compound & symmetry & case & theory & remark & result \\
\hline
ScNi$_{2}$Au intermetallic & P4/mmm & neutral Sc-on-Ni antisite defect (Sc$_\text{Ni}$), 32-atom cell, chemical potentials of the pure elements & DFT (r2SCAN) & - & formation enthalpy 1.06 eV \\
niobium platinum sulfide NbPtS$_{4}$ & P$\bar{3}$m1 & - & DFT (r2SCAN) & - & electronic DOS in a window of about ±0.4 eV centered on the Fermi energy 0.301 states/eV per atom \\
Cs$_{2}$TeI$_{4}$ & I4/mmm & (101) slab, film 12.9 angstroms in thickness & r2SCAN+D3(BJ)-ATM & - & VBM depth below vacuum 5.16 eV \\
Ba2Sr2Ca3 & P-1 & (010) surface, 17.0 Å film & DFT (PBEsol) & - & work function φ 2.69 eV \\
platinum gallium germanide Pt$_{6}$Ga$_{8}$Ge & R$\bar{3}$ & - & DFT (PBEsol) & - & min. optical phonon freq. at Γ (imag. as negative) 69.47 cm⁻¹ \\
MnPtPd2 & P4/mmm & Cr substituting for Mn, 1 in 8 & r2SCAN+rVV10 & doubtful: it includes the strain energy of another functional's geometry & substitution energy 0.97 eV \\
MgSc$_{3}$Ni$_{2}$ intermetallic & P4/mmm & (110) slab, film 8.9 angstroms in thickness & DFT (PBEsol) & - & surface formation energy 1.28 J m-2 \\
NbO & Pm-3m & Sc substituting for Nb, 1 in 12 & DFT (r2SCAN) & - & electronic DOS in a window of about ±0.4 eV centered on the Fermi energy 0.300 states/eV per atom \\
Zr$_{6}$FeNi intermetallic & Fmmm & - & DFT (PBEsol) & - & volume 18.8 Å³ per atom \\
AuAg$_{4}$In intermetallic & Cmmm & (100) slab, film 6.1 angstroms in thickness & hybrid DFT (HSE06) & - & work function φ 4.27 eV \\
hafnium iridium silicide Hf$_{2}$IrSi$_{2}$ & Immm & (100) slab, film 5.6 angstroms in thickness & DFT (r2SCAN) & - & electronic DOS in a window of about ±0.2 eV centered on the Fermi energy 0.606 states/eV per atom \\
magnesium nickel oxide Mg$_{5}$Ni$_{3}$O$_{8}$ & R$\bar{3}$m & neutral Mg vacancy (V$_\text{Mg}$) (site 3 of 3), 32-atom simulation cell & PBEsol+DMFT & - & largest paramagnetic-state d-shell local moment at long times 1.880 μ_B; largest instantaneous d-shell magnetic moment 1.911 μ_B \\
Cu$_{2}$ZnSiTe$_{2}$Se$_{2}$ & P1 & - & PET-OMAD-S (machine-learned potential) & - & bulk modulus B$_{0}$ 62 GPa \\
Ti$_{4}$NbCN$_{4}$ & R3m & neutral N vacancy (V$_\text{N}$) (site 2 of 4), 40-atom simulation cell & DFT (PBEsol) & - & electronic DOS in a window of about ±0.4 eV centered on the Fermi energy 0.377 states/eV per atom \\
Fe$_{3}$Co intermetallic & Cmmm & neutral Fe vacancy (V$_\text{Fe}$) (site 1 of 3), 32-atom simulation cell & r2SCAN+rVV10 & - & electronic DOS in a window of about ±0.4 eV centered on the Fermi energy 0.481 states/eV per atom; spin polarization near the Fermi level -46.63 %; total spin magnetic moment of the cell 76.35 μ_B; maximum spin magnetic moment on a single atom 2.912 μ_B \\
Hf$_{6}$Zr$_{2}$CN$_{7}$ & Pmmm & neutral Zr vacancy (V$_\text{Zr}$) (next to 2 C and 4 N), 32-atom simulation cell & TM & - & electronic DOS in a window of about ±0.4 eV centered on the Fermi energy 0.241 states/eV per atom \\
scandium tantalum niobium oxide Sc$_{4}$TaNb$_{3}$O$_{16}$ & C2 & - & hybrid DFT (HSE06) & - & median energy of optical transitions 8.871 eV \\
Ag$_{2}$CdSiS$_{4}$ & I$\bar{4}$2m & (100) slab, film 5.5 angstroms in thickness & DFT (PBEsol) & - & surface formation energy 0.59 J m-2 \\
lanthanum bismuth oxide LaBiO$_{4}$ & C2/c & - & hybrid DFT (HSE06) & - & heat of formation -1.97 eV/atom \\
Y$_{8}$P$_{3}$S$_{4}$ & C2/m & neutral Y vacancy (V$_\text{Y}$) (next to 3 P and 3 S), 30-atom simulation cell & DFT (PBEsol) & - & electronic DOS in a window of about ±0.4 eV centered on the Fermi energy 0.341 states/eV per atom \\
Pb$_{3}$Zn$_{2}$S$_{2}$Te$_{3}$ & Cm & neutral Te vacancy (V$_\text{Te}$) (site 2 of 3), 30-atom simulation cell & hybrid DFT (HSE06) & - & calculated largest E$_{g}$ near the Fermi energy 0.761 eV; calculated gap between the highest occupied and lowest unoccupied levels 0.761 eV \\
magnesium orthosilicate & P$\bar{3}$m1 & Cr at the Si position (Cr$_\text{Si}$), on 1 of 6 sublattice sites & PBEsol+U & - & total spin magnetic moment of the cell 2 μ_B; maximum spin magnetic moment on a single atom 1.955 μ_B \\
magnesium zinc vanadium oxide Mg$_{2}$ZnV$_{2}$O$_{8}$ & C2/m & - & hybrid DFT (HSE06) & - & calculated bandgap 4.86 eV \\
RuRh2Pd & R-3m & - & DFT (PBEsol) & - & Debye temperature from elastic constants 471.4 K \\